Calculated properties

[r2SCAN+rVV10//rev-vdW-DF2] reaction Si2H6* → 2 SiH3* on Rh(211) precovered with 1.7 hfac per nm², 1.78 nm² cell, hfac: hexafluoroacetylacetonate (remark: not checked against measurements; an adsorbed state may be short-lived; only a state on top of the layer, and a chemisorbed one may have been missed; it may split as it lands; the layer has a lower arrangement that the search missed; the search may have missed a lower arrangement of the layer; the slab's lower magnetic state isn't used): reaction energy at infinite separation of the adsorbed species = -5.28 eV
[rev-vdW-DF2//r2SCAN+rVV10] NH₂/NH-terminated β-Si₃N₄(0001) (6.0 NH₂ nm⁻², 6.0 NH nm⁻²), reaction N-SiHCl2* + NH2 → N-SiHCl(NH2)* + Cl (ligand's substitution by a radical; following N-H* + SiHCl3 → N-SiHCl2* + HCl; the grafted Si is bonded to one NH of the surface), 1.50 nm² cell (remark: not checked against measurements; an electron probably moves on adsorption; the surface has already gained unpaired spins): adsorption energy prior to reaction, negative for binding = -1.28 eV
[HSE06-D3(BJ)//r2SCAN+rVV10] InF₃(01-12) slab, ligand transfer F* + CCl4 → Cl* + CFCl3, which hands Cl to a top In atom (originally bonded to 6 F), 1.17 nm² cell (remark: not checked against measurements; includes a rearrangement after desorption): reaction energy of the product desorption step = -0.07 eV
[PBEsol on HSE06 geometries] alpha-Al2O3 (R-3c), Hf on Al's site next to Si on Al's site, charge -1, spin 1/2, about C3 symmetry, nucleus: O with 4 Al at 1.86 to 1.98 Å, 3.0 Å from the atom with the most spin, mean of 3 alike (remark: this charge is never the stable one): ¹⁷O hyperfine coupling (Axx + Ayy + Azz)/3 = -39.8 MHz, anisotropic ¹⁷O hyperfine coupling constant b (A∥ = a + 2b) = -3.21 MHz, quadrupolar coupling constant χ of oxygen-17 = 2.15 MHz, net unpaired spin inside the atomic Voronoi polyhedron = 0.042 electrons
[r2SCAN+rVV10] antipolar Pbca Hf₀.₅Zr₀.₅O₂ (001) slab in vacuum (6 cation layers), indexed on a 10.0 × 5.2 × 5.1 Å cell, Hf and Zr in alternate planes, bare, doped with 2 N for O and 1 O vacancy per 53 Å² cell, dopants in the second cation layer (remark: not checked against measurements; includes a lasting rearrangement of the host; includes a move of the O vacancy to the surface): average bond-vector change from doping in cation layer 1, counting from the doped side = 0.78 Å, average bond-vector change from doping in cation layer 2, counting from the doped side = 0.85 Å, average bond-vector change from doping in cation layer 3, counting from the doped side = 0.37 Å, average bond-vector change from doping in cation layer 4, counting from the doped side = 0.06 Å, average bond-vector change from doping in cation layer 5, counting from the doped side = 0.03 Å, average bond-vector change from doping in cation layer 6, counting from the doped side = 0.02 Å
[LAK on r2SCAN geometries] amorphous phase of In-Ga-Zn-O with 3:2:1 cation stoichiometry, H atom (neighbours Ga at 1.62 Å (which has 4 O), Zn at 1.66 Å (3 O); nearest O at 2.45 and 2.62 Å) at an O vacancy holding one H (charge -1; as H on metal; the missing O was bonded to 1 In, 1 Ga and 2 Zn; nearest metals Ga at 1.8 Å, Zn at 1.8 Å, In at 2.4 Å, Zn at 2.4 Å and Ga at 2.6 Å) (remark: such values missed their lab check, which had only other elements; a learned potential made the glass; it may ionize in a larger cell; metals trap two of the electrons, and in HSE06 such forms are almost never as stable as charge +1): quadrupolar coupling C_Q(²H) = 0.093 MHz, η (EFG) = 0.25
[GGA-PBEsol] amorphous HfO2 with 6.7 OH per nm², band of the antisymmetric Hf-O stretch of OH bonded to two Hf (the lower in wavenumber of 2 such; one mode per cell) at the reacting site before the step O-HfCl3* + H2O → O-HfCl2(OH)* + HCl (earlier: HfCl4 binds at O-H and loses Cl as HCl), 1.2 nm² cell (remark: not checked against measurements; one small patch, and a learned potential made the glass; rough, from few k-points): IIR per cell (in-plane, x + y) = 50 km/mol
[GGA-PBEsol] Pd segregant at the O-terminated Mo(110)/SiO₂(0001) coincidence interface (SiO₂ as α-quartz), one solute atom per 1.19 nm², matched at 17:6 surface cells, rotated by 4.7°, SiO2 strained by -0.9% and -4.3% (remark: not checked against measurements; an idealized interface, with no sites tried inside the SiO2; the partner has distorted): segregation energy at the most stable site, relative to a substitutional site in bulk Mo (negative = favorable segregation) = -1.67 eV